r2SCAN meta-GGA predicts that Ca4Ta2O9 (P21/c) (at 600 K) has a lattice thermal conductivity κ$_L$ of 1.6 W/mK, an isotope-pure lattice thermal conductivity (LTC) of 1.6 W/mK, a κ$_{lat}$ (grain size 100 nm) of 1.5 W/mK, a lattice component of thermal diffusivity of 0.54 mm²/s, a constant-volume volumetric heat capacity ρc_v of 3.04 MJ/(m³ K) and a heat-capacity-weighted anharmonic linewidth-to-frequency ratio in percent of 7.2. r2SCAN+U gives GdMnO3 (Pnma) (at 600 K) a lattice thermal conductivity κ$_L$ of 3.1 W/mK, an isotope-pure lattice thermal conductivity (LTC) of 3.1 W/mK, a κ$_{lat}$ (grain size 100 nm) of 2.6 W/mK, a lattice component of thermal diffusivity of 0.92 mm²/s, a constant-volume volumetric heat capacity ρc_v of 3.34 MJ/(m³ K) and a heat-capacity-weighted anharmonic linewidth-to-frequency ratio in percent of 4.2. r2SCAN meta-GGA predicts that Ge$_2$B$_2$O$_5$ (P1, No. 1) (T = 300 K) has a lattice thermal conductivity κ$_L$ of 2.7 W/mK, an isotope-pure lattice thermal conductivity (LTC) of 2.7 W/mK, a κ$_{lat}$ (grain size 100 nm) of 1.8 W/mK, a lattice component of thermal diffusivity of 1.3 mm²/s, a constant-volume volumetric heat capacity ρc_v of 2.12 MJ/(m³ K) and a heat-capacity-weighted anharmonic linewidth-to-frequency ratio in percent of 2.3. r2SCAN meta-GGA gives Gd$_{11}$Y$_5$O$_{24}$ (C2, No. 5) (T = 300 K) a lattice thermal conductivity κ$_L$ of 9.7 W/mK, an isotope-pure lattice thermal conductivity (LTC) of 9.7 W/mK, a κ$_{lat}$ (grain size 100 nm) of 4.5 W/mK, a lattice component of thermal diffusivity of 4.4 mm²/s, a constant-volume volumetric heat capacity ρc_v of 2.21 MJ/(m³ K) and a heat-capacity-weighted anharmonic linewidth-to-frequency ratio in percent of 1.5. r2SCAN+U predicts that Mn$_7$SiO$_{12}$ (I4$_1$/acd, No. 142) (T = 300 K) has an a-axis phonon thermal conductivity κ$_{ph}$ of 3.0 W/mK, a b-direction phonon thermal conductivity k$_{ph}$ of 3.0 W/mK and a lattice part of the thermal conductivity along c of 3.5 W/mK. r2SCAN meta-GGA gives Ba3PdSn2O9 (P-3m1) (at 300 K) a lattice thermal conductivity κ$_L$ of 2.7 W/mK, an isotope-pure lattice thermal conductivity (LTC) of 2.7 W/mK, a κ$_{lat}$ (grain size 100 nm) of 2.4 W/mK, a lattice component of thermal diffusivity of 1.1 mm²/s, a constant-volume volumetric heat capacity ρc_v of 2.52 MJ/(m³ K) and a heat-capacity-weighted anharmonic linewidth-to-frequency ratio in percent of 5.1. r2SCAN meta-GGA gives BeAs2 (C2/c) (at 300 K) an a-axis phonon thermal conductivity κ$_{ph}$ of 48 W/mK, a b-direction phonon thermal conductivity k$_{ph}$ of 46 W/mK and a lattice part of the thermal conductivity along c of 41 W/mK. r2SCAN meta-GGA predicts that Ba$_2$Zr$_3$O$_8$ (C2/m, No. 12) (T = 300 K) has a lattice thermal conductivity κ$_L$ of 4.7 W/mK, an isotope-pure lattice thermal conductivity (LTC) of 4.7 W/mK, a κ$_{lat}$ (grain size 100 nm) of 3.1 W/mK, a lattice component of thermal diffusivity of 2.4 mm²/s, a constant-volume volumetric heat capacity ρc_v of 2.00 MJ/(m³ K) and a heat-capacity-weighted anharmonic linewidth-to-frequency ratio in percent of 2.6. r2SCAN+U predicts that Ag2Ni3F8 (C2/m) (at 300 K) has an a-axis phonon thermal conductivity κ$_{ph}$ of 1.6 W/mK, a b-direction phonon thermal conductivity k$_{ph}$ of 1.9 W/mK and a lattice part of the thermal conductivity along c of 2.3 W/mK. r2SCAN meta-GGA predicts that SrMg$_2$F$_6$ (P-31m, No. 162) (T = 300 K) has a lattice thermal conductivity κ$_L$ of 5.4 W/mK, an isotope-pure lattice thermal conductivity (LTC) of 5.4 W/mK, a κ$_{lat}$ (grain size 100 nm) of 4.1 W/mK, a lattice component of thermal diffusivity of 2.1 mm²/s, a constant-volume volumetric heat capacity ρc_v of 2.55 MJ/(m³ K) and a heat-capacity-weighted anharmonic linewidth-to-frequency ratio in percent of 2.3. r2SCAN meta-GGA predicts that CaAl$_2$Sb$_2$O$_7$ (R32, No. 155) (T = 600 K) has a lattice thermal conductivity κ$_L$ of 2.6 W/mK, an isotope-pure lattice thermal conductivity (LTC) of 2.6 W/mK, a κ$_{lat}$ (grain size 100 nm) of 2.1 W/mK, a lattice component of thermal diffusivity of 1.0 mm²/s, a constant-volume volumetric heat capacity ρc_v of 2.49 MJ/(m³ K) and a heat-capacity-weighted anharmonic linewidth-to-frequency ratio in percent of 3.8. r2SCAN+rVV10 predicts that BaCaMgP$_2$ (Cmc2$_1$, No. 36) (T = 300 K) has a lattice thermal conductivity κ$_L$ of 2.9 W/mK, an isotope-pure lattice thermal conductivity (LTC) of 3.0 W/mK, a κ$_{lat}$ (grain size 100 nm) of 2.0 W/mK, a lattice component of thermal diffusivity of 2.0 mm²/s, a constant-volume volumetric heat capacity ρc_v of 1.46 MJ/(m³ K) and a heat-capacity-weighted anharmonic linewidth-to-frequency ratio in percent of 1.6. r2SCAN meta-GGA predicts that La$_2$OSeF$_2$ (R-3m, No. 166) (T = 300 K) has a lattice thermal conductivity κ$_L$ of 3.4 W/mK, an isotope-pure lattice thermal conductivity (LTC) of 3.5 W/mK, a κ$_{lat}$ (grain size 100 nm) of 2.7 W/mK, a lattice component of thermal diffusivity of 1.7 mm²/s, a constant-volume volumetric heat capacity ρc_v of 2.02 MJ/(m³ K) and a heat-capacity-weighted anharmonic linewidth-to-frequency ratio in percent of 2.7. r2SCAN meta-GGA predicts that Eu$_3$GaO$_6$ (Cmc2$_1$, No. 36) (T = 600 K) has an a-axis phonon thermal conductivity κ$_{ph}$ of 2.6 W/mK, a b-direction phonon thermal conductivity k$_{ph}$ of 2.3 W/mK and a lattice part of the thermal conductivity along c of 3.5 W/mK. r2SCAN+U predicts that thulium orthoferrite (TmFeO$_3$) (Pnma, No. 62) (T = 600 K) has an a-axis phonon thermal conductivity κ$_{ph}$ of 2.7 W/mK, a b-direction phonon thermal conductivity k$_{ph}$ of 2.5 W/mK and a lattice part of the thermal conductivity along c of 2.6 W/mK. r2SCAN+U predicts that VMoF$_6$ (R-3, No. 148) (T = 600 K) has a lattice thermal conductivity κ$_L$ of 4.7 W/mK, an isotope-pure lattice thermal conductivity (LTC) of 4.7 W/mK, a κ$_{lat}$ (grain size 100 nm) of 3.9 W/mK, a lattice component of thermal diffusivity of 1.6 mm²/s, a constant-volume volumetric heat capacity ρc_v of 2.98 MJ/(m³ K) and a heat-capacity-weighted anharmonic linewidth-to-frequency ratio in percent of 5.5.